Relaxed structures from a DFT study of the aqueous cleavage of the Si-O bond of Si(CH=CH2)(CH3)2-OSiH3 (a cluster model of a silylated oxide or low-k film) by acid hydrolysis with H3O⁺; 3 further explicit waters

They can include metastable forms and fragments. Learned potentials proposed many of the starting structures.

The reactants' complex (4 C, 21 H, 5 O and 2 Si atoms, charge +1, singlet), relaxed in B3LYP-D4 in a continuum of water:
32
pbc="F F F"
C 0.085 1.81 1.899
C -0.977 1.399 1.184
Si -1.325 -0.377 0.73
C -0.048 -1.525 1.433
C -3.061 -0.829 1.223
O -1.218 -0.497 -0.949
Si -2.005 0.161 -2.248
O 3.578 -0.096 1.099
O 1.059 -1.902 -1.737
O 1.061 2.098 -1.325
O 2.629 0.065 -1.303
H 0.24 2.863 2.165
H 0.847 1.108 2.257
H -1.703 2.163 0.868
H 0.967 -1.24 1.118
H -0.236 -2.558 1.099
H -0.085 -1.51 2.534
H -3.307 -1.853 0.899
H -3.793 -0.139 0.772
H -3.176 -0.777 2.319
H -3.265 -0.578 -2.503
H -2.32 1.586 -1.99
H -1.109 0.039 -3.421
H 2.863 0.018 1.747
H 2.998 -0.029 -0.356
H 3.958 -0.967 1.298
H 0.192 -1.508 -1.489
H 0.986 -2.121 -2.679
H 0.591 2.096 -0.469
H 1.52 2.953 -1.361
H 2.027 -0.75 -1.498
H 2.029 0.896 -1.318

The products' complex (4 C, 21 H, 5 O and 2 Si atoms, charge +1, singlet), relaxed in B3LYP-D4 in a continuum of water:
32
pbc="F F F"
C 1.249 1.901 0.596
C 1.273 0.56 0.543
Si 0.326 -0.546 1.697
C -0.763 0.41 2.859
C 1.442 -1.741 2.582
O -1.922 0.012 -1.228
Si -2.788 1.383 -0.851
O 1.655 1.311 -3.075
O -0.661 -1.449 0.637
O -0.114 -0.557 -2.986
O 0.699 -2.503 -1.556
H 0.63 2.443 1.321
H 1.847 2.524 -0.081
H 1.917 0.087 -0.212
H -1.386 -0.281 3.452
H -1.432 1.095 2.314
H -0.157 1.006 3.561
H 2.108 -1.205 3.279
H 0.853 -2.469 3.164
H 2.068 -2.297 1.866
H -1.918 2.402 -0.218
H -3.316 1.892 -2.136
H -3.897 1.045 0.073
H -1.53 -0.542 -0.499
H 1.56 1.912 -2.317
H 1.65 -2.503 -1.363
H -1.23 -2.13 1.033
H 0.26 -2.235 -0.715
H 0.58 0.194 -3.026
H -0.869 -0.243 -2.383
H 0.299 -1.353 -2.473
H 1.571 1.878 -3.858

The products' complex (4 C, 21 H, 5 O and 2 Si atoms, charge +1, singlet), relaxed in B3LYP-D4 in a continuum of water:
32
pbc="F F F"
C 1.524 -1.038 -1.864
C 0.514 -1.245 -1.003
Si -0.488 0.107 -0.23
C -0.701 -0.09 1.598
C -0.005 1.798 -0.804
O 3.099 0.765 0.833
Si 3.49 -0.758 1.329
O -2.51 -0.117 -3.332
O -3.869 -1.449 0.405
O -2.117 -0.11 -0.83
O 1.714 2.512 2.378
H 2.097 -1.864 -2.3
H 1.827 -0.03 -2.169
H 0.266 -2.282 -0.735
H -1.421 0.647 1.989
H 0.26 0.061 2.11
H -1.064 -1.101 1.844
H 1.036 2.018 -0.525
H -0.092 1.884 -1.899
H -0.657 2.556 -0.341
H 4.432 -0.72 2.481
H 4.151 -1.423 0.183
H 2.297 -1.539 1.739
H -2.658 -1.012 -3.681
H -3.295 0.391 -3.596
H 2.59 1.369 1.432
H -4.102 -1.035 1.253
H -3.547 -2.336 0.638
H -2.313 -0.122 -1.846
H -2.826 -0.665 -0.312
H 1.533 2.187 3.274
H 0.836 2.639 1.984
